Calculated properties

Within HSE06 hybrid DFT, the hafnium–vacancy complex (Hf(Al)–v(Al)) in theta-aluminum(III) oxide (charge -1, spin 1/2, on the Al site with 4 O at a mean 1.77 Å and the Al site with 6 O at a mean 1.93 Å, about Cs symmetry, nucleus: O with 2 Al at 1.89 to 1.90 Å, with the most spin) is found to have a spin-up minus spin-down p occupation in the atom's PAW sphere of 0.712 electrons.
The lanthanum–hydrogen complex (La(Zr)–H(i)) in zircon-type ZrSiO4 (charge +2, spin 1, about C1 symmetry, nucleus: O with 1 Si at 1.64 Å and 2 Zr at 2.15 to 2.79 Å, with the most spin) was studied in HSE06 hybrid DFT (remark: the defect's images may have set the spin's place), where its spin-up minus spin-down p occupation in the atom's PAW sphere equals 0.543 electrons.
Within HSE06 hybrid DFT, N on O's site next to Ta on Hf's site in HfZrO4 in Pc (polar orthorhombic phase, Hf and Zr in alternate (001) planes, charge +1, spin 1/2, on the O site with 2 Hf and 1 Zr at a mean 2.11 Å, about C1 symmetry, nucleus: O with 2 Hf at 2.03 to 2.16 Å and 1 Zr at 2.15 Å, 2.68 Å from the atom with the most spin) (remark: this charge is never the stable one) is found to have a spin-up minus spin-down p occupation in the atom's PAW sphere of 0.032 electrons.
Within HSE06 hybrid DFT, lead replacing zinc (Pb(Zn)) in ZnO (zinc monoxide) (charge +1, spin 1/2, about C3v symmetry, nucleus: O with 3 Zn at 2.00 to 2.01 Å and 1 Pb at 2.19 Å, 2.19 Å from the atom with the most spin, mean of 4 alike) is found to have a spin-up minus spin-down p occupation in the atom's PAW sphere of 0.140 electrons.
Within HSE06 hybrid DFT, the lithium–beryllium complex (Li(Ga)–Be(i)) in GaN (gallium mononitride) (charge +1, spin 1/2, about Cs symmetry, nucleus: N with 4 Ga at 1.94 to 1.95 Å, 2.97 Å from the atom with the most spin, mean of 2 alike) is found to have a spin-up minus spin-down p occupation in the atom's PAW sphere of 0.036 electrons.
Within HSE06 hybrid DFT, the titanium–oxygen complex (Ti(Hf)–O(i)) in monoclinic hafnium(IV) oxide (charge +1, spin 1/2, about C1 symmetry, nucleus: O with 3 Hf at 2.06 to 2.12 Å and 1 O at 2.22 Å, 2.22 Å from the atom with the most spin) is found to have a spin-up minus spin-down p occupation in the atom's PAW sphere of 0.139 electrons.
Beryllium replacing indium (Be(In)) in c-diindium trioxide (charge 0, spin 1/2, on the In site with 6 O at a mean 2.19 Å, about C1 symmetry, nucleus: O with 4 In at 2.16 to 2.28 Å, 2.62 Å from the atom with the most spin) was studied in HSE06 hybrid DFT (remark: a lower, rearranged state exists), where its spin-up minus spin-down p occupation in the atom's PAW sphere equals 0.082 electrons.
Within HSE06 hybrid DFT, N on As's site next to interstitial H in zinc-blende GaAs in F-43m (charge 0, spin 1/2, about C3v symmetry, nucleus: N with 1 H at 1.04 Å and 3 Ga at 2.05 Å, part of the defect, 3.23 Å from the atom with the most spin) is found to have a spin-up minus spin-down p occupation in the atom's PAW sphere of 0.046 electrons.
Cadmium replacing tin (Cd(Sn)) in tetragonal rutile tin(IV) oxide (charge 0, spin 1, about D2h symmetry, nucleus: O with 2 Sn at 2.04 Å and 1 Cd at 2.12 Å, 3.02 Å from the atom with the most spin, mean of 2 alike) was studied in HSE06 hybrid DFT, where its spin-up minus spin-down p occupation in the atom's PAW sphere equals 0.204 electrons.
The phosphorus–hydrogen complex (P(Si)–H(i)) in zircon-type hafnium(IV) silicate (charge -1, spin 1/2, about C1 symmetry, nucleus: O with 1 P at 1.70 Å and 2 Hf at 2.10 to 2.11 Å, 1.7 Å from the atom with the most spin) was studied in HSE06 hybrid DFT (remark: this charge is never the stable one), where its spin-up minus spin-down p occupation in the atom's PAW sphere equals 0.044 electrons.
Within HSE06 hybrid DFT, the germanium–hydrogen complex (Ge(Al)–H(i)) in AlN (aluminium nitride) (charge -1, spin 1/2, about Cs symmetry, nucleus: N with 3 Al at 1.85 to 1.87 Å and 1 Ge at 2.10 Å, 2.1 Å from the atom with the most spin) (remark: this charge is never the stable one) is found to have a spin-up minus spin-down p occupation in the atom's PAW sphere of 0.083 electrons.
Within HSE06 hybrid DFT, Al on Ge's site next to Si on Ge's site in rutile GeO2 in P42/mnm (charge 0, spin 1/2, about Cs symmetry, nucleus: O with 1 Si at 1.78 Å and 2 Ge at 1.90 to 1.95 Å, 2.54 Å from the atom with the most spin, mean of 2 alike) is found to have a spin-up minus spin-down p occupation in the atom's PAW sphere of 0.027 electrons.
Cr on B's site in BN in F-43m (charge 0, spin 3/2, about C2v symmetry, nucleus: N with 3 B at 1.53 Å and 1 Cr at 1.82 Å, 1.82 Å from the atom with the most spin, mean of 2 alike) was studied in HSE06 hybrid DFT, where its spin-up minus spin-down p occupation in the atom's PAW sphere equals -0.029 electrons.
Within HSE06 hybrid DFT, technetium replacing silicon (Tc(Si)) in beta-trisilicon tetranitride (charge 0, spin 1/2, about Cs symmetry, nucleus: N with 2 Si at 1.70 to 1.71 Å and 1 Tc at 1.90 Å, 1.9 Å from the atom with the most spin, mean of 2 alike) is found to have a spin-up minus spin-down p occupation in the atom's PAW sphere of 0.051 electrons.
Ag on Zr's site in monoclinic ZrO2 in P21/c (charge 0, spin 1/2, about C1 symmetry, nucleus: O with 2 Zr at 2.08 to 2.12 Å and 1 O at 2.36 Å, with the most spin) was studied in HSE06 hybrid DFT (remark: a lower, rearranged state exists), where its spin-up minus spin-down p occupation in the atom's PAW sphere equals 0.643 electrons.
The oxygen–oxygen complex (O(i)–O(i)) in bixbyite yttrium sesquioxide (charge +1, spin 1/2, about C1 symmetry, nucleus: O with 4 Y at 2.21 to 2.33 Å, 2.88 Å from the atom with the most spin) was studied in HSE06 hybrid DFT, where its spin-up minus spin-down p occupation in the atom's PAW sphere equals 0.017 electrons.
Within HSE06 hybrid DFT, nickel replacing titanium (Ni(Ti)) in rutile (titanium(IV) oxide) (charge -1, spin 1/2, about C2h symmetry, nucleus: O with 2 Ti at 1.87 Å and 1 Ni at 2.05 Å, 2.05 Å from the atom with the most spin, mean of 2 alike) is found to have a spin-up minus spin-down p occupation in the atom's PAW sphere of 0.035 electrons.
F on O's site next to a vacancy of Mg in MgO in Fm-3m (charge +2, spin 3/2, about C2v symmetry, nucleus: O with 5 Mg at 2.13 to 2.25 Å, 2.96 Å from the atom with the most spin) was studied in HSE06 hybrid DFT (remark: HSE06, which gave the structure, may spread the hole too far), where its spin-up minus spin-down p occupation in the atom's PAW sphere equals 0.607 electrons.
Within HSE06 hybrid DFT, Cr on Ti's site in tetragonal SrTiO3 in I4/mcm (charge 0, spin 1, about C1 symmetry, nucleus: O with 1 Ti at 1.89 Å, 1 Cr at 1.97 Å and 2 Sr at 2.69 to 2.70 Å, 1.97 Å from the atom with the most spin) (remark: some of the distortion may be the host's own) is found to have a spin-up minus spin-down p occupation in the atom's PAW sphere of 0.009 electrons.
Within HSE06 hybrid DFT, the fluorine–magnesium complex (F(O)–Mg(Ga)) in monoclinic gallium sesquioxide (charge +1, spin 1/2, on the O site with 3 Ga at a mean 1.91 Å and the Ga site with 6 O at a mean 2.00 Å, about C1 symmetry, nucleus: O with 2 Ga at 1.92 to 2.11 Å and 1 Mg at 2.13 Å, with the most spin) is found to have a spin-up minus spin-down p occupation in the atom's PAW sphere of 0.696 electrons.
The hafnium–copper complex (Hf(Si)–Cu(i)) in α-quartz silicon(IV) oxide (charge 0, spin 1/2, about C1 symmetry, nucleus: O with 2 Si at 1.63 to 1.64 Å and 1 Cu at 2.17 Å, 2.17 Å from the atom with the most spin) was studied in HSE06 hybrid DFT (remark: this charge is never the stable one), where its spin-up minus spin-down p occupation in the atom's PAW sphere equals 0.008 electrons.